DFT results

Formula, Symmetry, System, Theory, Remark, Isotropic component of the aluminum-27 hyperfine interaction [MHz], ²⁷Al dipolar hyperfine coupling b (A∥ = a_iso + 2b) [MHz]
wurtzite AlN, "P63mc, #186", "aluminum-site lithium next to aluminum-site titanium, charge +1, spin 1, about C1 symmetry, nucleus: Al with 4 N at 1.87 to 1.89 Å, 4.61 Å from the atom with the most spin", r2SCAN on HSE06 geometries, the ground state is unsure; the isotropic part lacks core polarization, -13.0, 0.52
θ-Al2O3, "C2/m, #12", "aluminum-site gallium next to aluminum-site hafnium, charge 0, spin 1/2, on the Al site with 4 O at a mean 1.77 Å and the Al site with 6 O at a mean 1.93 Å, about C1 symmetry, nucleus: Al with 6 O at 1.80 to 2.01 Å, 4.42 Å from the atom with the most spin", r2SCAN on HSE06 geometries, this charge is never the stable one; the isotropic part lacks core polarization, 34.9, 1.85